First-principles data

With PBEsol, we obtain for a kink in the {100}-microfaceted close-packed step (A step) on the (111) surface of Al [Fm3̄m] (average over 9-fold coordinated Al atoms (neighbors within 3.41 Å) on unreconstructed vicinal (15 13 23) with 9.3 Å wide terraces and 12.8 Å between kinks) an outward displacement from the bulk position normal to the vicinal surface of 0.01 Å and a mean bond strain with respect to the bulk crystal of -0.4 %.